Calculated properties

| Compound | Space group | Case | lab value | Theory | Remark | Result |
|---|---|---|---|---|---|---|
| spinel MgGa2O4 | Fd-3m | at 300 K | - | r2SCAN meta-GGA | - | median MFP of heat-carrying phonons 150 nm; κ-weighted median phonon speed 4.4 km s⁻¹; τ_median of heat-conducting phonons 32 ps |
| tetragonal silver zinc aluminum sulfide (AgZn2AlS4) | #121 | valence-band holes | - | HSE06 + SOC | - | thermopower at 900 K for a doping level of 1e+18 cm⁻³ 831 μV/K; thermopower at 900 K for a doping level of 1e+19 cm⁻³ 633 μV/K; thermopower at 900 K for a doping level of 1e+20 cm⁻³ 435 μV/K; thermopower at 900 K for a doping level of 1e+21 cm⁻³ 242 μV/K |
| Bi4Te3Se3 | Cm | holes | - | HSE06 + SOC | - | thermopower at 900 K for a doping level of 1e+18 cm⁻³ -21 μV/K; thermopower at 900 K for a doping level of 1e+19 cm⁻³ 45 μV/K; thermopower at 900 K for a doping level of 1e+20 cm⁻³ 215 μV/K; thermopower at 900 K for a doping level of 1e+21 cm⁻³ 80 μV/K |
| Cu2VO3(PO4) | Cm | - | - | r2SCAN meta-GGA | without LO-TO splitting | highest-frequency Γ mode without LO–TO splitting 1095 cm^-1 |
| orthorhombic IrIn2 intermetallic | #70 | - | - | PBEsol + SOC | - | phonon energy at which the cumulative resistivity at 77 K reaches 50% of its total 8.6 meV |
| BaSrGaGeN | P21/m | - | - | r2SCAN+rVV10 | - | lattice vibrational free energy at 50 K 32 meV per atom; lattice vibrational free energy at 100 K 27 meV per atom; lattice vibrational free energy at 200 K 6 meV per atom; lattice vibrational free energy at 298 K -26 meV per atom; lattice vibrational free energy at 600 K -166 meV per atom; lattice vibrational free energy at 1000 K -411 meV per atom |
| Ca3Ga4O9 | Cmm2 | holes | - | r2SCAN + SOC | The holes are so heavy that they may hop rather than move in bands, which the calculation assumes | peak τ-scaled power factor σS²/τ at room temperature 3.4 ×10¹⁰ W/(m K² s); peak τ-scaled power factor σS²/τ at 600 K 3.5 ×10¹⁰ W/(m K² s); peak τ-scaled power factor σS²/τ at 900 K 3.9 ×10¹⁰ W/(m K² s) |
| orthorhombic magnesium zinc chromium nitride (MgZn2CrN4) | #31 | - | - | r2SCAN meta-GGA | - | Mg-projected mean phonon frequency 307 cm^-1; Zn-projected mean phonon frequency 176 cm^-1; Cr-projected mean phonon frequency 405 cm^-1; N-projected mean phonon frequency 540 cm^-1 |
| cubic Nb3Au intermetallic | #223 | - | band gap 0 eV (A15, a metal, no gap) | r2SCAN meta-GGA | - | calculated Eg 0.0 eV |
| rhombohedral gold indium oxide (AuInO2) | #166 | electron transport | - | r2SCAN + SOC | The undoped crystal's own electrons and holes change the coefficient by 10 μV/K or more up to 10¹⁸ per cm³ at 300 K, up to 10¹⁹ at 600 K and up to 10²⁰ at 900 K, and the second set's often at heavier doping and lower temperature too. Those values, of which some even have their sign reversed, hang on the gap, and on giving electrons and holes the same relaxation time. r2SCAN usually makes a gap too narrow. HSE06 gives these bands a gap of 0.95 eV | thermopower at 900 K for a doping level of 1e+18 cm⁻³ 10 μV/K; thermopower at 900 K for a doping level of 1e+19 cm⁻³ -10 μV/K; thermopower at 900 K for a doping level of 1e+20 cm⁻³ -108 μV/K |
| monoclinic Zn(NH3)2Se4 | #4 | electron transport | - | HSE06 + SOC | - | thermopower at 900 K for a doping level of 1e+18 cm⁻³ -648 μV/K; thermopower at 900 K for a doping level of 1e+19 cm⁻³ -450 μV/K; thermopower at 900 K for a doping level of 1e+20 cm⁻³ -254 μV/K; thermopower at 900 K for a doping level of 1e+21 cm⁻³ -93 μV/K |
| orthorhombic CuAlTeSe | #24 | - | - | r2SCAN meta-GGA | signs depend on the cell's orientation | Pockels coefficient r41 -1.23 pm/V; Pockels coefficient r52 -1.11 pm/V; Pockels coefficient r63 -0.98 pm/V |